compound & symmetry & method & net magnetic moment [μB/atom] \\
\hline
cubic manganese iron indium oxide (Mn₆FeInO₂) & Fm-3m & LDA+U & 2.82 \\
hexagonal Ni₈AgAu₃ intermetallic & P-6m2 & r2SCAN & 0.45 \\